Simulation summary

compound; system; method; length of the newly formed Ge-Cl bond in the product [Å]
Ge(110), with one F on each top Ge atom; "etch step (*Ge)GeF3 + Cl2(g) → *GeCl + GeClF3(g) (Cl2 breaking the last Ge-Ge back bond; once the site has reacted with 2 F2), 1.36 nm² cell"; r²SCAN+rVV10; 2.21